Task: estimate the DFT-r2SCAN result for one helium atom captured by a single vacancy in Rh (Fm3̄m) (p(He) = 1 bar, vacancies in thermal equilibrium, compound formation neglected) (remark: not checked against measurements).
Answer: log10 of the solubility in He atoms per host atom (100 °C) -51.7, log10 of the solubility in He atoms per host atom (400 °C) -31.3 and log10 of the solubility in He atoms per host atom (800 °C) -21.9

Task: estimate the RPBE on rescaled r2SCAN geometries result for a helium interstitial defect in TiSi₂ (Fddd) (at 1 bar He, assuming no compound formation) (remark: not checked against measurements).
Answer: log10 of the solubility in He atoms per host atom (100 °C) -61.2, log10 of the solubility in He atoms per host atom (400 °C) -36.6 and log10 of the solubility in He atoms per host atom (800 °C) -25.1

Q: What does r2SCAN+rVV10 on rescaled r2SCAN geometries give for a helium interstitial defect in TiN (Fm3̄m) (at 1 bar He, assuming no compound formation) (remark: not checked against measurements)?
A: The log10 of the solubility in He atoms per host atom (100 °C) is -75.9, the log10 of the solubility in He atoms per host atom (400 °C) is -45.0 and the log10 of the solubility in He atoms per host atom (800 °C) is -30.8.